Computed values

Cu3Au-type PdCu<sub>3</sub>, +1.5% uniaxial strain along [110] by PET-OMat-S (machine-learned potential) -> strain energy 1.297 meV/atom, uniaxial normal stress (compression negative) 2.090 GPa
PbSi<sub>6</sub>CGe<sub>6</sub> in Cm, -1% biaxial strain in the (001) plane by PBEsol -> strain energy 2.287 meV/atom, average in-plane normal stress (+ tensile, − compressive) -1.778 GPa
TiSi2O6 in C2, +5.4% shear strain between [001] and [010] by MACE-MPA-0 (machine-learned potential) -> strain energy 3.748 meV/atom, shear stress 1.467 GPa
LaY<sub>3</sub>Hf<sub>4</sub>O<sub>14</sub> in R-3m, -0.5% biaxial strain in the (0001) plane by PET-MAD-S 1.6+D3(BJ) (machine-learned potential) -> strain energy 0.760 meV/atom, average in-plane normal stress (+ tensile, − compressive) -1.858 GPa